DFT results

[WC] TiOsFeAl in F-43m, cubic, (001)-plane biaxial strain: +2.4%: near-Fermi-level density of states (DOS, window half-width ≈ 0.2 eV) = 0.766 states/eV per atom, ⟨vF⟩ = 2.588 10⁵ m/s, spin polarisation near the Fermi level = -70.61 %, maximum spin magnetic moment on a single atom = 1.018 μ_B